Calculated properties

Task: estimate the r2SCAN meta-GGA result for Hf8C4N (R-3m).
Answer: ΔEf -1.06 eV atom⁻¹